Formula	System	Theory	Remark	Reaction enthalpy at 298 K [kJ/mol]
gas-phase reaction Cu(hfac) + H2O → Cu(OH) + Hhfac	hfac: hexafluoroacetylacetonato	ωB97M(2)//PBE0-D3(BJ)	not checked against measurements	139.1
gas-phase reaction SeI2 + H2O → SeI(OH) + HI	-	r²SCAN-D4//PBE0-D3(BJ)	not checked against measurements	93.1
gas-phase reaction Ir(acac)(cod) → Ir(cod) + acac	acac: acetylacetonate, cod: 1,5-cyclooctadiene	ωB97M-V//PBE0-D3(BJ)	not checked against measurements	491.8
the gas-phase reaction Bi(OiPr)3 → BiH(OiPr)2 + Me2CO	-	CCSD(T)//PBE0-D3(BJ)	not checked against measurements	99.8